WTe2 on MoSi2N4 by HSE06 with r²SCAN's spin-orbit shift → calculated E_g(MoSi2N4) 2.40 eV, calculated E_g(WTe2) 1.14 eV
film of CaCd2P2(0001) on Cu3PSe4(010), lattice match 2 by r²SCAN+rVV10 → work of separation W_sep 0.675 J/m^2, shortest nearest-neighbour distance across the interface 2.16 angstrom, interface dipole -0.308 eV
In0.25Ga0.75As0.5625Sb0.4375/GaAs0.5625Sb0.4375 on GaAs0.5625Sb0.4375(110) by HSE06 + spin-orbit coupling → conduction band offset ΔE_c (positive if lower in In0.25Ga0.75As0.5625Sb0.4375) 0.0760 eV, valence band offset ΔE_v (positive if lower in GaAs0.5625Sb0.4375) 0.158 eV, calculated E_g(In0.25Ga0.75As0.5625Sb0.4375) 0.513 eV, calculated E_g(GaAs0.5625Sb0.4375) 0.747 eV
film of Cs(100) on LaCuOS(001) by r²SCAN+rVV10 → shortest nearest-neighbour distance across the interface 3.25 angstrom, interface dipole -1.34 eV
AgMg(110) on HfO2(001) (tetragonal zirconia type) by r²SCAN+rVV10 with HSE06 band edges → E_c − E_F at the interface 1.20 eV
Im-3m Na(110) on P-3m1 Ta2C(0001), fit 3 by r²SCAN+rVV10 → work of separation W_sep 1.55 J/m^2, shortest nearest-neighbour distance across the interface 3.07 angstrom, Φ(Na) − Φ(Ta2C) -2.06 eV
Rh(111) contact on Lu2SiO5(11-1) by r²SCAN+rVV10 with HSE06 band edges (remark: this method failed a lab check: a barrier's change between two metals on one substrate) → E_c − E_F at the interface 2.92 eV, E_F − E_v at the interface 3.60 eV
film of Ag(100) on BaZrN2(001) by r²SCAN+rVV10 (remark: this method failed a lab check: work of separation) → work of separation W_sep 0.886 J/m^2